Calculated properties

| crystal | symmetry | system | method | remark | result |
|---|---|---|---|---|---|
| Ga2AlSbAs2 | Imm2 | - | DFT-PBEsol | - | cell volume per atom 24.9 Å³ per atom |
| Ga<sub>2</sub>SeS | Pmn2<sub>1</sub>, no. 31 | (110) surface plane, 10.4 Å film | DFT (LDA) | - | calculated band-gap energy 1.42 eV |
| As<sub>4</sub>P<sub>3</sub>I<sub>3</sub> | Cm, no. 8 | - | PBE+D3(BJ) | - | mean density of states in a window of roughly ±0.2 eV centred on E<sub>F</sub> 0.341 states/eV per atom |
| Al2PAs | R3m | neutral P vacancy, under +1.2% of biaxial strain in the (0001) plane ({111} on the underlying cubic axes), 28-atom cell, from the pure elements | DFT-PBEsol | - | energy of formation 4.23 eV |
| AlP | Imm2 | As substituting for P, under -1% of biaxial strain in the (110) plane, 1 in 16 | MACE-MPA-0 (machine-learned potential) | - | substitution energy E<sub>sub</sub> 0.35 eV |
| Cu<sub>2</sub>Pt | I4/mmm, no. 139 | (100) surface plane, 5.5 Å film | DFT-PBEsol | - | work function Φ 5.32 eV |
| Si<sub>3</sub>Ge<sub>2</sub>Sn | Imm2, no. 44 | - | HSE06@PBE | - | calculated largest gap near E<sub>F</sub> 0.692 eV; calculated energy gap between occupied and unoccupied states 0.692 eV |
| rock-salt MgSe | Fm-3m | (110) surface, 7.8 Å film | HSE06@PBE | - | E<sub>vac</sub> − E<sub>CBM</sub> 3.57 eV |
| Zn<sub>2</sub>CdO<sub>3</sub> | P3m1, no. 156 | neutral vacancy on the Zn sublattice (site 3 of 4), 48-atom cell | PBE+rVV10L | doubtful: the moment doesn't fit the electron count, so bands are partly filled on this k-mesh | calculated energy gap between occupied and unoccupied states 0.000 eV |
| SnGe<sub>3</sub> | R3m, no. 160 | (11-20) surface plane, 8.3 Å film, hydrogen-capped | DFT-r2SCAN | - | surface energy γ relative to the bulk crystal and gas-phase H<sub>2</sub> 0.328 J/m^2 |
| TiZrSi<sub>2</sub> | Pmn2<sub>1</sub>, no. 31 | (100) surface plane, 7.5 Å film | DFT (LDA) | doubtful: it includes the strain energy of another functional's geometry | surface energy 2.16 J/m^2 |
| 2H-SnS2 | P-3m1 | sheet, 4 layers | PBE+D3(BJ) | - | average nearest-neighbor distance 2.583 angstrom; distance between the outermost atomic planes 20.43 angstrom; average interlayer distance d 5.823 angstrom |
| Al2SeS | R3m | sheet, 2 layers | PBE+D3(BJ) | doubtful | ionization potential (IP) 5.74 eV |
| Zr<sub>3</sub>O | R-3c, no. 167 | - | BLYP | - | mean density of states in a window of roughly ±0.4 eV centred on E<sub>F</sub> 0.658 states/eV per atom |
| WC-type VN | P-6m2 | (11-20) surface, 4.1 Å film | DFT-PBEsol | - | mean density of states in a window of roughly ±0.2 eV centred on E<sub>F</sub> 1.074 states/eV per atom |
| orthorhombic ruthenium diboride | - | C at the B position, 1 in 16 | DFT-r2SCAN | doubtful: it includes the strain energy of another functional's geometry | substitution energy E<sub>sub</sub> 2.00 eV |